First-principles data

* single Au impurity in carbon-doped silicon oxide (SiCOH) with 25% CH2 bridging, charge 0, mean over cells: DFT-r2SCAN (remark: the glass is a bond-switching model) QTAIM charge of Au at the start of migration -0.15 e, total magnetic moment in the initial state of migration 1 μB, distance between Au and the closest neighboring atom in the initial configuration for migration 2.37 Å, lattice strain energy of the amorphous network before the migration jump 1.37 eV